Calculated properties

Calculations on VMg$_6$O$_8$ (Fm-3m) with r²SCAN+U yield a magnetic moment of 0.07 μB per atom.
With r²SCAN+rVV10, we obtain for the (01-12) surface plane of Sb$_8$Te$_3$ (R-3m) (Sb-terminated, with Te and Sb beneath) a vacuum work function of 4.37 eV.
With r²SCAN+rVV10 with HSE06 band edges, we obtain for a Sb$_{i}$ center in Sb$_2$Te$_3$ (C2/m) (remark: further charges may be stable; From another starting structure this defect rearranged the whole cell, so a lower form exists, its energies are upper limits, and its levels may be wrong) a transition level ε(3+/+) measured from the VBM of 0.23 eV and a transition level ε(3+/+) measured down from the CBM of 0.29 eV.
Calculations on a Nb$_{i}$ center in monoclinic Nb$_2$SrO$_6$ with HSE06 (remark: further charges may be stable) yield a transition level ε(5+/3+) measured from the VBM of 3.29 eV, a transition level ε(5+/3+) measured down from the CBM of 1.25 eV, a transition level ε(3+/2+) measured from the VBM of 3.58 eV, a transition level ε(3+/2+) measured down from the CBM of 0.95 eV, a transition level ε(2+/+) measured from the VBM of 3.73 eV and a transition level ε(2+/+) measured down from the CBM of 0.80 eV.
With r2SCAN, we obtain for Ag$_4$Mg$_6$Ba (P-6m2) a cell volume per atom of 22.8 Å³/atom.
With r²SCAN with HSE06 band edges, we obtain for an Y$_{Zr}$ center in ordered Hf$_{0.5}$Zr$_{0.5}$O$_2$ (P2$_1$) a number of unpaired spins in charge state +1 of 0.00, a number of unpaired spins in charge state 0 of 1 and a number of unpaired spins in charge state -1 of 0.00.
With r2SCAN, we obtain for the (1 1 0) surface plane of Mn$_3$WSc$_2$ (C2/m) (Sc-terminated, with WMn$_2$ beneath and, on the other side, Mn-terminated, with Sc beneath) an avg. surface energy γ$_s$ of 1.96 J/m2 and an average isotropic surface stress (positive = tensile) of 1.2 N/m.
Calculations on the (10-11) surface plane of Co$_3$Ge$_2$ (R-3m) (CoGe-terminated, with Ge beneath) with r2SCAN yield an outward displacement of the outermost Ge atoms relative to the slab centre of 0.07 angstrom and an outward displacement of the outermost Co atoms relative to the slab centre of -0.16 angstrom.
Calculations on the Ti$_{Al}$-Zr$_{Al}$ complex in w-AlN with r2SCAN yield a transition level ε(2+/+) measured from the VBM of 2.42 eV, a transition level ε(+/0) measured from the VBM of 3.41 eV, a transition level ε(0/−) measured from the VBM of 4.14 eV and a transition level ε(−/2−) measured from the VBM of 4.94 eV.
Calculations on Fe on Sc's site in Ba3Sc4O9 (R-3m) (site 6c at 0 0 0.28) with r²SCAN with HSE06 band edges (remark: further charges may be stable) yield a number of unpaired spins in charge state +2 of 3, a number of unpaired spins in charge state +1 of 4, a number of unpaired spins in charge state 0 of 5 and a number of unpaired spins in charge state -1 of 4.
With r²SCAN+rVV10, we obtain for EuBr$_2$F (P6$_3$/mmc) a μ$_{0M}$ of 0.72 T and a Fermi-level spin polarization of 85 %.
With r²SCAN+rVV10, we obtain for the (2 1 0) surface plane of ordered Mg$_{0.25}$Cd$_{0.75}$Te (P-43m) (terminated by Cd (out of MgCd), with a half layer of Te, a half layer of Cd and 2 Te beneath, from the bulk band edges) a valence band maximum below the vacuum level of 5.47 eV.
Calculations on a N$_{O}$ center in ordered Sr$_{0.5}$Ca$_{0.5}$O (I4$_1$/amd) with r²SCAN with HSE06 band edges yield a full width at half maximum of the emission band at 300 K for hole capture at charge -1 of 0.59 eV.
Calculations on the (1 0 -1) surface plane of SrVB$_2$O$_6$ (P-1) (O-terminated, with a half layer of Sr and B beneath, from the bulk band edges) with r²SCAN+U yield a valence band maximum below the vacuum level of 5.66 eV.
With r²SCAN+rVV10, we obtain for PtSr$_3$ (Cmcm) a D(E$_F$) with spin-orbit interaction of 0.40 per eV per atom.
Calculations on the (1 0 1) surface plane of NiFeBaAs$_2$ (I-4m2) (As-terminated, with Ni beneath and, on the other side, As-terminated, with Fe beneath) with r2SCAN yield an avg. surface energy γ$_s$ of 0.87 J/m2 and an average isotropic surface stress (positive = tensile) of 0.5 N/m.